First-principles data

[PBE0] IGZO (InGaZnO4) (space group P2/m), Ga–vacancy defect pair (Ga(Zn)–V(In)), an ordered alloy (remark: Ga_Zn–v_In can rearrange into a lower defect): E_bind (Ga(Zn)[+1] + V(In)[-2] ⇌ (Ga(Zn)-V(In))[-1], isolated defects minus complex) = 0.76 eV, E_bind (Ga(Zn)[+1] + V(In)[-3] ⇌ (Ga(Zn)-V(In))[-2], isolated defects minus complex) = 0.96 eV
[r²SCAN] zinc telluride (ZnTe), diffusion of the Ga(Zn)-V(Zn) complex, 1- charge state: 3D migration energy barrier E_m = 1.64 eV, highest saddle-point energy for solute jumps = 1.64 eV
[r²SCAN] (101)-oriented RuIr3O8 surface (space group Immm), outermost layer half a layer of Ru, subsurface O: local moment on the ruthenium atoms nearest the surface = 0.35 Bohr magnetons
[r²SCAN] (010)-oriented BaRuO4 surface (space group P21/c), outermost layer half a layer of O, subsurface O, BaRuO, O, O, BaRuO, O, 2 O and O: local moment on the ruthenium atoms nearest the surface = 0.78 Bohr magnetons
[r2SCAN+U] Sn0.625V0.375O2 (space group P42/mnm), statistically disordered mixed crystal: formation energy per atom = -2.12 eV/atom
[r2SCAN+rVV10] NiMnS4 (space group C2/m): formation energy per atom = -0.55 eV/atom
[r²SCAN] (110)-oriented CaMn4Al8 surface (space group I4/mmm), outermost layer 2 Al, subsurface 2 Al and 2 Mn: workfunction = 4.19 eV
[r2SCAN+rVV10 with HSE06 band edges] Ag2CdSiSe3S (space group Cm), missing Si atom (V(Si)): number of unpaired spins in charge state +2 = 0.00, number of unpaired spins in charge state +1 = 1, number of unpaired spins in charge state 0 = 0.00, number of unpaired spins in charge state -1 = 1, number of unpaired spins in charge state -2 = 0.00